r²SCAN+rVV10 predicts that the etch step (*NH)(*O)2SiF + H2O(g) → (*O)2SiF(OH) + *NH2 (H2O breaking the Si-N back bond; NH in place of one of the site's O neighbours) on α-cristobalite SiO2(101) with 4.9 single silanols per nm² (1.63 nm² cell) has a zero-point correction to the adsorption energy before reaction of 0.11 eV.
r²SCAN + Landauer transport predicts that interstitial C at an asymmetric Σ33 GB in bcc Mo, 33.6° (2̄ 1̄3 5)/(3̄ 3̄ 2) (site ranked 8 of 76 by stability with a machine-learned interatomic potential (1 = most stable), 0.72 solute atoms/nm²) (remark: this method missed its lab check on pure metals' clean boundaries) has an additional specific resistance due to the solute of 0 fΩ m², a specific resistance of 0.839 fΩ m², an average electron reflection coefficient, incident from the (2̄ 1̄3 5) grain of 50.8 %, an average electron reflection coefficient, incident from the (3̄ 3̄ 2) grain of 50.1 % and a Landauer conductance per unit area of 0.6016 ×10¹⁵ S/m².
harmonic transition-state theory on optB88-vdW//rev-vdW-DF2 predicts that Ti(NH₃)Cl₄(a) → TiCl₄(a) + NH₃(a), TiN(100), N/Ti termination (remark: the same calculation in rev-vdW-DF2 missed its lab check on barriers; a lower minimum than the products' lies just after the saddle; only an estimate, as no saddle converged) has a log10 of the backward rate constant in site⁻¹ s⁻¹ at 300 °C and unit coverages of 8.0.
HSE06 (partly with r²SCAN force constants) + T-matrix and Boltzmann transport gives Au incorporated on the Al sublattice (Au_{Al}) in wurtzite aluminum nitride (space group P6₃mc) (q = +1, S = 3/2, n_def = 1×10²⁰ cm⁻³, without phonon–carrier scattering, orientational average) (remark: the same calculation in r2SCAN missed its lab check on dopants that give free carriers; leaves out scattering by the defect's spin or reorientation; from a small supercell, whose images affect the defect strongly) a phonon thermal conductivity at room temperature with the defect's mass mismatch but unchanged force constants of 119 W/(m·K).
dielectric-dependent range-separated hybrid r²SCAN gives NH at an selenium site in freestanding monolayer 2H-WSe₂ a lowest-energy charge state for a mid-gap Fermi level of 0.00 e and a single stable charge state of 0.00 e.
r²SCAN with semicore states gives the 32 In atoms in a-In–Ga–Zn–O with cation ratio In:Ga:Zn = 4:2:3 (non-defective cell, melt-quench realization 1) (remark: such values missed their lab check, which had only other elements; a learned potential made the glass) an all-site mean magnitude of C_Q (e²qQ/h) for ¹¹⁵In of 212 MHz, an average magnitude of C_Q(¹¹⁵In) for the 14 In atoms bonded to 5 O of 217 MHz and an average magnitude of C_Q(¹¹⁵In) for the 17 In atoms bonded to 6 O of 197 MHz.
DFT-r2SCAN predicts that chlorine substituted for aluminum at the coincidence-site-lattice (CSL) interface of Al₃Sc(111) and Ti(0001) (one solute atom per 0.87 nm², with Ti strained -1.6% and -1.6% to fit a 1:4 surface-cell match at 0° rotation) (remark: this method missed its lab check; an idealized interface, with no sites tried inside the Ti; the conductor would break within itself first) has a Rice-Wang strengthening energy per solute atom (positive = strengthening, negative = embrittling), solute remaining on the Ti surface of -2.76 eV and a change in work of separation per unit area (solute on the Ti fracture surface) of -0.51 J m⁻².
rev-vdW-DF2//r²SCAN+rVV10 predicts that HCl on the bare 4H-SiC(112̄0) surface (coverage 0.93 per nm², reacted: split into Cl (on Si) and H (on C), 1 Cl-H bond opened) (remark: the same calculation in r2SCAN+rVV10 missed its lab check; other products may be lower) has a reactive adsorption energy from the gas (negative if exothermic) of -3.17 eV.